Calculated properties

With r2SCAN, we obtain for interstitial Pd in C (Fd-3m) (in the lowest form on its migration path) (remark: this method missed its lab check) a relaxation volume (charge 0) of 23.6 Å³.
With r²SCAN+rVV10, we obtain for the reaction Al(acac)* + 2 F* → Al vacancy + AlF2(acac)(g) at a top Al atom (originally bonded to 5 F) on α-AlF3(01-12), five-coordinated site (1.92 nm² cell) (remark: not checked against measurements) a desorption energy of the etch product of 5.73 eV.
With r²SCAN+rVV10, we obtain for the reaction Si4H10(g) → Si2H5* + Si2H5* (dissociative adsorption) at two bonded surface atoms (bare Si and bare Si) on otherwise H-covered Si(110) (1.25 nm² cell) (remark: crowded by its periodic images) a Si-Si distance at the transition state (a bond that the reaction forms, shorter of two) of 2.53 Å, a Si-Si distance at the transition state (a bond that the reaction forms, longer of two) of 2.55 Å, a Si-Si distance at the transition state (a bond that the reaction breaks) of 2.54 Å and a lower bound on the transition state's imaginary frequency of 227 cm-1.
With rev-vdW-DF2, we obtain for O in place of one Cu atom 1.8 Å below the Cu(100) surface (O relaxes off the site) (remark: this method missed its lab check on pure metals; metastable, as the impurity lies over 1 eV lower away from the site) a substitution energy (O taken from gaseous H2O minus H2, Cu returned to solid Cu) of 2.50 eV and a segregation energy (from the like site 5.4 Å deep, negative if this site is favored) of -0.05 eV.